{"compound": "Ti3Ge2N2", "space_group": "P63/mmc", "system": "neutral Ge vacancy, Ge-rich", "method": "r²SCAN", "E_form [eV]": 0.37}
{"compound": "cubic HfScZn4", "space_group": "F-43m, cubic", "system": "neutral vacant Hf site, Hf-rich", "method": "r²SCAN", "E_form [eV]": 1.34}
{"compound": "monoclinic HfO6Sr2Ti", "space_group": "P21/c, monoclinic", "system": "neutral vacant O site, O-rich", "method": "r²SCAN+U", "E_form [eV]": 6.76}
{"compound": "tetragonal sodium bismuth sulfide", "space_group": "P41212, tetragonal", "system": "neutral vacant Bi site, Bi-rich", "method": "r²SCAN", "E_form [eV]": 3.29}
{"compound": "orthorhombic AgCd2InS4", "space_group": "Cmmm, orthorhombic", "system": "neutral vacant Ag site, Ag-rich", "method": "r²SCAN+rVV10", "E_form [eV]": 0.46}
{"compound": "SrLa3Al2Ir2O12", "space_group": "P1", "system": "neutral O vacancy, O-rich", "method": "r²SCAN", "E_form [eV]": 3.86}
{"compound": "cubic Hf3Ni3Sb4", "space_group": "I-43d, cubic", "system": "neutral vacant Ni site, Ni-rich", "method": "r²SCAN", "E_form [eV]": 1.33}
{"compound": "hexagonal BBaF2GaO3", "space_group": "P63/m, hexagonal", "system": "neutral vacant Ga site, Ga-rich", "method": "r²SCAN", "E_form [eV]": 9.76}